According to revPBE+D3(BJ), orthorhombic ordered Ge0.5Si0.5O2 [Cmmm, orthorhombic] (+2% uniaxial strain along [100], other dimensions held) has an E_strain of 5.679 meV/atom and a uniaxial normal stress (compression negative) of 10.16 GPa.
According to PBEsol, monoclinic tungsten trioxide [P21/c, monoclinic] (+2% biaxial strain in the (001) plane, other dimensions held) has an E_strain of 5.629 meV/atom and an average in-plane stress (tensile positive) of 4.345 GPa.
According to PET-OMat-S (machine-learned potential), trigonal ordered CdS0.375Te0.625 [P3m1, trigonal] (+2% uniaxial strain along [0001], other dimensions held) has an E_strain of 2.687 meV/atom and a uniaxial normal stress (compression negative) of 1.318 GPa.
According to Stillinger-Weber (force field), a 2D sheet of ordered MoS1.5Se0.5 (+0.5% biaxial strain in its plane) has an E_strain of 0.583 meV/atom and a mean normal membrane stress (tension positive) of 0.635 N/m.
According to PBE, Na2ZnSiO4 [Pc] (+1.2% biaxial strain in the (001) plane) has an E_strain of 0.869 meV/atom and an average in-plane stress (tensile positive) of 1.038 GPa.
At the PBEsol+D3 level, α-LiAlO2 [R-3m] (+2.4% biaxial strain in the (0001) plane, other dimensions held) shows an E_strain of 13.66 meV/atom and an average in-plane stress (tensile positive) of 10.91 GPa.
According to PBE, orthorhombic Ga2S2Se [Imm2, orthorhombic] (+1.2% biaxial strain in the (100) plane) has an E_strain of 0.916 meV/atom and an average in-plane stress (tensile positive) of 0.731 GPa.
According to PET-OMat-S (machine-learned potential), orthorhombic SRO [Imma, orthorhombic] (+3% shear strain between [010] and [100]) has an E_strain of 0.403 meV/atom and a shearing stress of 0.114 GPa.
According to PET-OMat-S (machine-learned potential), monoclinic HfTi7Si7Ge [Pm, monoclinic] (+4.5% biaxial strain in the (001) plane) has an E_strain of 51.63 meV/atom and an average in-plane stress (tensile positive) of 10.93 GPa.
At the MACE-MPA-0 (machine-learned potential) level, trigonal magnesium germanium nitride [P3m1, trigonal] (+1.5% uniaxial strain along [0001]) shows an E_strain of 2.067 meV/atom and a uniaxial normal stress (compression negative) of 3.531 GPa.
According to PBE, a 2D sheet of WMoS2Se2 (+2.25% biaxial strain in its plane) has an E_strain of 13.36 meV/atom and a mean normal membrane stress (tension positive) of 3.134 N/m.
According to PBE+D3(BJ), trigonal HfSSe [P3m1, trigonal] (-1.5% uniaxial strain along [0001]) has an E_strain of 0.862 meV/atom and a uniaxial normal stress (compression negative) of -0.741 GPa.
At the Buckingham (force field) level, columbite titanium dioxide (+3% biaxial strain in the (010) plane, other dimensions held) shows an E_strain of 27.00 meV/atom and an average in-plane stress (tensile positive) of 13.42 GPa.
According to PET-OMat-S (machine-learned potential), rhombohedral Mn2Ni4InSb [R-3m, rhombohedral] (+0.5% biaxial strain in the (0001) plane) has an E_strain of 0.567 meV/atom and an average in-plane stress (tensile positive) of 1.307 GPa.
According to SevenNet-0 (machine-learned potential), nickeline (nickel arsenide) (-1.6% biaxial strain in the (0001) plane) has an E_strain of 4.474 meV/atom and an average in-plane stress (tensile positive) of -3.096 GPa.
At the PET-MAD-S 1.6 (machine-learned potential) level, tetragonal Ir2Pd [I4/mmm, tetragonal] (-1.5% uniaxial strain along [001]) shows an E_strain of 2.897 meV/atom and a uniaxial normal stress (compression negative) of -4.169 GPa.